First-principles data

Within HSE06, a B vacancy adjacent to O on the N site (V_B–O_N) in c-BN (charge +1, spin 3/2, about C3v symmetry, nucleus: B with 4 N at 1.53 to 1.57 Å, 1.53 Å from the atom with the most spin, mean of 3 alike) (remark: a state with opposed spins is lower; not HSE06's ground state) is found to have a boron-11 quadrupole coupling constant (QCC) of 0.33 MHz, an electric field gradient asymmetry parameter of 0.07, an integrated spin magnetization in the atom's Voronoi volume of -0.005 electrons, a s-orbital spin population in the atom's PAW sphere of -0.005 electrons and a PAW-sphere p spin population of the atom of -0.012 electrons.